Computed values

DFT-LDA run on Cs2LiAlCl6 (space group Fm-3m) finished: reflectance at 58.4 nm by TDDFT = 13.5 %, reflectance at 30.4 nm by TDDFT = 0.39 %, depth of absorption at 58.4 nm by TDDFT = 10.0 nm, depth of absorption at 30.4 nm by TDDFT = 182.0 nm, depth of absorption at 30.4 nm over that at 58.4 nm = 18.1
DFT (r2SCAN) run on Ir₇Tc₂C (space group P3m1) finished: reflectance at 58.4 nm by TDDFT = 32.2 %, reflectance at 30.4 nm by TDDFT = 1.79 %, depth of absorption at 58.4 nm by TDDFT = 3.7 nm, depth of absorption at 30.4 nm by TDDFT = 15.0 nm
DFT (r2SCAN) run on AlRe₂B (space group Cmcm) finished: reflectance at 58.4 nm by TDDFT = 36.1 %, reflectance at 30.4 nm by TDDFT = 0.54 %, depth of absorption at 58.4 nm by TDDFT = 6.4 nm, depth of absorption at 30.4 nm by TDDFT = 41.8 nm
DFT (r2SCAN) run on orthorhombic PtSi (space group Pnma) finished: reflectance at 58.4 nm by TDDFT = 17.1 %, reflectance at 30.4 nm by TDDFT = 1.19 %, depth of absorption at 58.4 nm by TDDFT = 8.7 nm, depth of absorption at 30.4 nm by TDDFT = 16.0 nm